At the DFT (r2SCAN) level, AlIn3P2Sb2 (space group Amm2) shows a largest P–ligand distance in the first coordination shell of 2.609 Å.